GeTe (space group R3m), polar rhombohedral structure, in tension along [2-1-10], other stresses relaxed by r2SCAN (remark: past the first instability in r2SCAN) => strain energy (at 20% tensile strain) 171.7 meV/atom, strain energy (at 22.5% tensile strain) 203.6 meV/atom, strain energy (at 25% tensile strain) 234.9 meV/atom, strain energy (at 27.5% tensile strain) 264.9 meV/atom
amorphous GeSe2, reaction Se-Se + CH3OH → Se-OCH3 + H-Se of one molecule with one Se-Se bond, mean over 3 typical bonds by PBE0-D3(BJ) on r2SCAN+rVV10 geometries (remark: barely checked against measurements; a learned potential made the glass; probably about 0.2 eV too low, to judge by coupled cluster on molecules) => activation barrier (from the molecule's lowest state beside the bond) 2.58 eV